## gas-phase oxidative addition of CH₃CH₂I to Ru(C₆H₆) to form Ru(C₂H₅)(C₆H₆)I
PW6B95-D3(BJ) on a saddle from the learned potential OrbMol-v2 results
remark: not checked against measurements; DFT didn't confirm this saddle; backside and radical paths weren't searched
singlet TS electronic energy with respect to the isolated reactants: -40.8 kJ/mol
transition-state electronic energy relative to the separated reactants (triplet path): -49.0 kJ/mol

## the gas-phase reaction HfCl4 + SiH(OSiH3)3 → Hf(Si(OSiH3)3)Cl3 + HCl, second reactant: a molecular model of a hydride; surface modeled: silica
PBE0-D3(BJ) on a saddle from the learned potential OrbMol-v2 results
remark: not checked against measurements; DFT didn't confirm this saddle
singlet TS electronic energy with respect to the isolated reactants: 139.9 kJ/mol

## the gas-phase insertion Ru(CH3)Cp(CO)2 + SiH2 → Ru(SiH2CH3)Cp(CO)2
r2SCAN-D4 on a saddle from the learned potential OrbMol-v2 results
remark: not checked against measurements; DFT didn't confirm this saddle
singlet TS electronic energy with respect to the isolated reactants: 17.2 kJ/mol

## ZrF₄ + SiCl₂ → Zr(SiCl₂F)F₃ (insertion, gas phase)
PW6B95-D3(BJ) on a saddle from the learned potential OrbMol-v2 results
remark: not checked against measurements; DFT didn't confirm this saddle
electronic energy of the transition state for step 2 of 2 on the singlet pathway relative to the separated reactants: -44.6 kJ/mol

## gas-phase oxidative addition of CH₃CH₂I to PtCl₂(CO)₂ to form Pt(C₂H₅)Cl₂I(CO)₂
PBE0-D3(BJ) on a saddle from the learned potential OrbMol-v2 results
remark: not checked against measurements; DFT didn't confirm this saddle; backside and radical paths weren't searched
singlet TS electronic energy with respect to the isolated reactants: 206.1 kJ/mol

## gas-phase ligand exchange InCp + AlCl3 → InCl + AlCpCl2
PW6B95-D3(BJ) on a saddle from the learned potential OrbMol-v2 results
remark: not checked against measurements; DFT didn't confirm this saddle
electronic energy of the transition state for step 1 of 2 on the singlet pathway relative to the separated reactants: -83.5 kJ/mol

## gas-phase ligand exchange between RhF₆ and SiH₂Cl₂ to form RhClF₅ and SiH₂ClF
PBE0-D3(BJ) on a saddle from the learned potential OrbMol-v2 results
remark: not checked against measurements; DFT didn't confirm this saddle
transition-state electronic energy relative to the separated reactants (quartet path): -16.5 kJ/mol

## gas-phase oxidative addition Cu(hfac) + H2 → CuH2(hfac), hfac: hexafluoroacetylacetonate
ωB97M-V on a saddle from the learned potential OrbMol-v2 results
remark: not checked against measurements; DFT didn't confirm this saddle
transition-state electronic energy relative to the separated reactants (triplet path, step 2 of 2): 388.9 kJ/mol

## gas-phase ligand exchange WH2Cp2 + AlH3 → WH3Cp + AlH2Cp
ωB97M-V on a saddle from the learned potential OrbMol-v2 results
remark: not checked against measurements; DFT didn't confirm this saddle; strong spin-orbit coupling is left out
electronic energy of the transition state for step 2 of 2 on the singlet pathway relative to the separated reactants: 38.4 kJ/mol

## the gas-phase ligand exchange Rh(C2H4)2(acac) + Al(CH3)3 → Rh(C2H4)2(CH3) + Al(acac)(CH3)2, acac: acetylacetonate
r2SCAN-D4 on a saddle from the learned potential OrbMol-v2 results
remark: not checked against measurements; DFT didn't confirm this saddle; a far lower saddle may exist
electronic energy of the transition state for step 1 of 2 on the singlet pathway relative to the separated reactants: -66.5 kJ/mol

## the gas-phase ligand exchange Ru(dmpd)2 + AlH3 → RuH(dmpd) + AlH2(dmpd), dmpd: 2,4-dimethylpentadienyl
PBE0-D3(BJ) on a saddle from the learned potential OrbMol-v2 results
remark: not checked against measurements; DFT didn't confirm this saddle
electronic energy of the transition state for step 2 of 2 on the singlet pathway relative to the separated reactants: -84.1 kJ/mol

## gas-phase silylation Cu(Me-amd) + Si2H6 → Cu(SiH3) + SiH3N(C(CH3)(NCH3))(CH3), Me-amd: N,N'-dimethylacetamidinate
ωB97M-V on a saddle from the learned potential OrbMol-v2 results
remark: not checked against measurements; DFT didn't confirm this saddle
singlet TS electronic energy with respect to the isolated reactants: -62.7 kJ/mol